DFT results

Task: estimate the hybrid DFT (HSE06) result for a neutral vacant vanadium site (Va<sub>V</sub>) in tavorite VPO<sub>4</sub>F (28-atom cell).
Answer: theoretical largest gap near E<sub>F</sub> 0.841 eV, theoretical electronic gap between occupied and empty levels 0.338 eV, cell spin magnetic moment 1 Bohr magnetons and maximum local spin moment 0.312 Bohr magnetons

Task: estimate the hybrid DFT (HSE06) result for Rb substituting for Cs (19-fold site) in Cs2NaGaF6 [R-3m] (1 in 8).
Answer: theoretical largest gap near E<sub>F</sub> 8.409 eV and theoretical electronic gap between occupied and empty levels 8.409 eV

Q: What does hybrid DFT (HSE06) give for substitutional Pb on the In site (PbIn) (site 2 of 3) in monoclinic In<sub>2</sub>AlP<sub>3</sub> [C2] (1 in 16)?
A: The theoretical largest gap near E<sub>F</sub> is 1.503 eV and the theoretical electronic gap between occupied and empty levels is 0.000 eV.

Task: estimate the hybrid DFT (HSE06) result for a neutral vacant I site (VI) (site 2 of 4) in monoclinic Tl<sub>2</sub>ZnI<sub>4</sub> [P2<sub>1</sub>] (28-atom cell).
Answer: theoretical largest gap near E<sub>F</sub> 3.173 eV and theoretical electronic gap between occupied and empty levels 0.000 eV

Task: estimate the hybrid DFT (HSE06) result for substitutional Hf on the Sb site (HfSb) (site 2 of 2) in a sheet of Bi<sub>3</sub>InSb<sub>2</sub>Te<sub>9</sub> (1 in 4).
Answer: theoretical largest gap near E<sub>F</sub> 0.560 eV and theoretical electronic gap between occupied and empty levels 0.000 eV

Q: What does hybrid DFT (HSE06) give for a neutral Sb vacancy (site 1 of 2) in Ga7P3As2Sb2 [P1] (28-atom cell)?
A: The theoretical largest gap near E<sub>F</sub> is 0.227 eV and the theoretical electronic gap between occupied and empty levels is 0.000 eV.

Q: What does hybrid DFT (HSE06) give for Si substituting for As (6-fold site) in BaSrCdAs2 [Cmc21] (1 in 12)?
A: The theoretical largest gap near E<sub>F</sub> is 1.057 eV and the theoretical electronic gap between occupied and empty levels is 0.000 eV.

Q: What does hybrid DFT (HSE06) give for substitutional Al on the Sn site (AlSn) (next to 1 C) in triclinic Sn<sub>3</sub>Si<sub>5</sub>C<sub>2</sub>Ge<sub>6</sub> [P1] (1 in 6)?
A: The theoretical largest gap near E<sub>F</sub> is 0.250 eV and the theoretical electronic gap between occupied and empty levels is 0.000 eV.